DFT results

tetragonal Pd4Se(110) deposited on rhombohedral RbLaS2(0001) was studied in r²SCAN+rVV10, where its shortest interfacial contact distance equals 2.38 Å and its interfacial dipole shift equals 4.00 eV.
Within r²SCAN+rVV10 with HSE06 band edges, trigonal PbSb<sub>2</sub>O<sub>6</sub>(10-11) deposited on hexagonal In<sub>2</sub>Se<sub>3</sub>(10-10) is found to have a valence band offset E<sub>v</sub>(PbSb<sub>2</sub>O<sub>6</sub>) − E<sub>v</sub>(In<sub>2</sub>Se<sub>3</sub>) of -1.20 eV and a conduction band offset E<sub>c</sub>(PbSb<sub>2</sub>O<sub>6</sub>) − E<sub>c</sub>(In<sub>2</sub>Se<sub>3</sub>) of 0.15 eV.
TiIr on top of InGaAs<sub>2</sub>(110) was studied in r²SCAN with HSE06 band edges (remark: this method failed its lab check), where its E<sub>c</sub> − E<sub>F</sub> at the interface equals -0.37 eV and its E<sub>F</sub> − E<sub>v</sub> at the interface equals 0.89 eV.
Y<sub>5</sub>Si<sub>3</sub> on top of Si(001), with interfacial Sr was studied in r²SCAN with HSE06 band edges (remark: this method failed its lab check), where its E<sub>c</sub> − E<sub>F</sub> at the interface equals 0.13 eV and its E<sub>F</sub> − E<sub>v</sub> at the interface equals 0.98 eV.
Pm-3m YbHg(110) on F-43m ScPtSb(110) was studied in r²SCAN+rVV10 with HSE06 band edges (remark: this method failed a lab check: a barrier's change between two metals on one substrate), where its E<sub>c</sub> − E<sub>F</sub> at the interface equals 0.84 eV and its E<sub>F</sub> − E<sub>v</sub> at the interface equals -0.06 eV.
Within r²SCAN+rVV10, the interface between Re(0001) and rutile-structured SnO<sub>2</sub>(110) (remark: this method failed a lab check: a work of adhesion's change between two substrates) is found to have a work of separation W<sub>sep</sub> of 1.94 J/m^2, a work of adhesion (lesser of the work of separation and twice the metal surface energy) of 1.94 J/m^2 and an angle of contact of 113 deg.
Within r²SCAN+rVV10, P-3m1 La2O3(0001) on P63/mmc Co(0001) (remark: this method missed its lab check) is found to have a bulk static dielectric constant of the film material along the film normal of 24.9 and a high-frequency relative permittivity ε<sub>∞</sub> of the film's bulk crystal along the interface normal of 4.42.
Within r²SCAN with HSE06 band edges, NbAu2 on diamond(110) (remark: this method failed its lab check) is found to have an E<sub>c</sub> − E<sub>F</sub> at the interface of 4.17 eV and an E<sub>F</sub> − E<sub>v</sub> at the interface of 1.13 eV.
Pmc21 AlGaN2(010) on Fm-3m Rh(100) was studied in r²SCAN+rVV10 (remark: this method missed its lab check), where its bulk static dielectric constant of the film material along the film normal equals 8.62 and its high-frequency relative permittivity ε<sub>∞</sub> of the film's bulk crystal along the interface normal equals 4.74.
Within r²SCAN+rVV10, Pm-3m RuAl(111) on P-3m1 CaZn2P2(0001) (remark: this method failed a lab check: work of separation) is found to have a work of separation W<sub>sep</sub> of 3.41 J/m^2.
Within r²SCAN+rVV10, tetragonal RuO<sub>2</sub>(100) grown on cubic HfC(100) is found to have a work of separation W<sub>sep</sub> of 1.86 J/m^2, a shortest interfacial contact distance of 1.46 Å and a ΔΦ (RuO<sub>2</sub> relative to HfC) of 1.53 eV.
Pmn21 TaIrTe4(001) on Fm-3m ZrC(100) was studied in r²SCAN+rVV10, where its work of separation W<sub>sep</sub> equals 0.64 J/m^2, its shortest interfacial contact distance equals 2.99 Å and its ΔΦ (TaIrTe<sub>4</sub> relative to ZrC) equals 0.33 eV.